Within LDA, HfNb2O6 (No. 164) (remark: doubtful: it includes the strain energy of another functional's geometry) is found to have a heat of formation of -3.24 eV per atom.